DFT results

Crystal, Space group, System, Method, Result
Co2MnZn, Fm-3m, -, PBEsol, net magnetization 0.81 Bohr magnetons per atom
BaCd2P2, P-3m1, -3% equibiaxial strain in (11-20), r²SCAN, relative change in the (11-20) interplanar spacing 1.887 %